At the r²SCAN level, Al3GaSi2O10 (space group Cm, monoclinic) shows a mean bond length at the Al site for 6-fold coordination of 1.934 Å and a mean bond length at the Ga site for 6-fold coordination of 2.000 Å. According to HSE06, Mg2GaAlIn2O8 (space group Cm, monoclinic) has a mean bond length at the Al site for 6-fold coordination of 1.981 Å and a mean bond length at the In site for 6-fold coordination of 2.145 Å. According to r²SCAN, Al2TaNbO8 (space group P2, monoclinic) has a mean bond length at the Al site for 6-fold coordination of 1.914 Å. At the r²SCAN level, Hf2WAl2Ga (space group C2/m, monoclinic) shows a mean bond length at the Al site for 6-fold coordination of 2.631 Å and a mean bond length at the Ga site for 6-fold coordination of 2.626 Å. At the GGA-PBEsol level, ZnAlGaSe4 (space group Imma, orthorhombic) shows a mean bond length at the Al site for 6-fold coordination of 2.551 Å. At the r²SCAN level, Y3Al2S6 (space group C2/m, monoclinic) shows a mean bond length at the Al site for 6-fold coordination of 2.471 Å and a mean bond length at the Y site for 6-fold coordination of 2.760 Å. According to r²SCAN, Co3GaAl2In (space group C2/m) has a mean bond length at the Al site for 6-fold coordination of 2.500 Å and a mean bond length at the In site for 6-fold coordination of 2.528 Å. At the HSE06 level, Sc4AlInN6 (space group Cmmm, orthorhombic) shows a mean bond length at the Al site for 6-fold coordination of 2.184 Å. According to r²SCAN, La2Ir2AlGa2 (space group Cm, monoclinic) has a mean bond length at the Al site for 6-fold coordination of 2.701 Å and a mean bond length at the Ga site for 6-fold coordination of 2.700 Å. According to r²SCAN, La4Y3AlO12 (space group P-1, triclinic) has a mean bond length at the Al site for 6-fold coordination of 1.997 Å. At the r²SCAN level, AlVNb2O8 (space group Cm) shows a mean bond length at the Al site for 6-fold coordination of 1.926 Å and a mean bond length at the V site for 6-fold coordination of 1.996 Å. According to r²SCAN, Al3GaTi2O10 (space group Cm, monoclinic) has a mean bond length at the Al site for 6-fold coordination of 1.922 Å and a mean bond length at the Ga site for 6-fold coordination of 1.993 Å. At the r²SCAN level, Al3InSbTe3 (space group Immm, orthorhombic) shows a mean bond length at the Al site for 6-fold coordination of 2.943 Å. According to GGA-PBEsol, La4Al3GaO12 (space group P-1, triclinic) has a mean bond length at the Al site for 6-fold coordination of 1.904 Å.